Ag3Mg2Sc2 (R-3m), (0001) surface, 14.2 Å thick film | HSE12s | DOS within ~0.2 eV of EF: 0.552 states/eV per atom
BaPRuZn (P4/nmm), (1 0 0) surface, 4.0 Å thick film | DFT-PBEsol | DOS within ~0.2 eV of EF: 1.084 states/eV per atom
AlC2GaTa4 (P-6m2), (11-20) surface, 4.6 Å thick film | DFT-PBEsol | DOS within ~0.2 eV of EF: 0.396 states/eV per atom
CrNTi (P4/nmm), (1 0 0) surface, 7.3 Å thick film | DFT-r2SCAN (remark: doubtful) | DOS within ~0.2 eV of EF: 0.459 states/eV per atom | spin polarization around the Fermi energy: -0.05 % | max. atomic spin moment ms: 2.674 μ_B
Cr2B (dichromium boride) (Fddd), (0 1 0) surface, 3.6 Å thick film | TASK | DOS within ~0.2 eV of EF: 0.736 states/eV per atom
MoPt5V4 (P4/mmm) | vdW-DF3-opt2 | DOS within ~0.2 eV of EF: 0.767 states/eV per atom
Sr4Mg3Ag, (110) film, about 11 Å thick (on the ordered crystal's own axes), with Ba for the outermost Sr | AM05 | DOS within ~0.2 eV of EF: 0.897 states/eV per atom
CsS2V (C2/c) | DFT (LDA) | DOS within ~0.2 eV of EF: 0.617 states/eV per atom | max. atomic spin moment ms: 0.390 μ_B
TaCo2B4 (Immm), (001) surface, 12.4 Å film | DFT-PBEsol | DOS within ~0.2 eV of EF: 0.472 states/eV per atom
In3Se4 (C2/m), (1 1 0) surface, 11.4 Å thick film | HISS | DOS within ~0.2 eV of EF: 0.205 states/eV per atom
CuTa2W (P4/mmm), (1 1 0) surface, 4.6 Å thick film | DFT-PBEsol | DOS within ~0.2 eV of EF: 0.913 states/eV per atom
CuPt4Sn (C2/m), (1 0 0) surface, 8.8 Å thick film | DFT (LDA) | DOS within ~0.2 eV of EF: 0.730 states/eV per atom
Ag2AlCu3, (001)-oriented film, thickness ≈ 13 Å, indices referred to the ordered cell, Pt substituted for the outermost Ag | DFT-PBEsol | DOS within ~0.2 eV of EF: 0.374 states/eV per atom
Au5Ta (C2/m), (1 1 0) surface, 11.1 Å thick film | r²SCAN+rVV10 | DOS within ~0.2 eV of EF: 0.470 states/eV per atom
Nb5W4 (I4/mmm), (100) surface, 9.7 Å film | DFT-HSE06 (remark: doubtful) | DOS within ~0.2 eV of EF: 0.691 states/eV per atom
Cu7Zn2, (10-10)-oriented film, thickness ~12 Å, Ni replacing the outermost Cu atoms | DFT-HSE06 | DOS within ~0.2 eV of EF: 0.288 states/eV per atom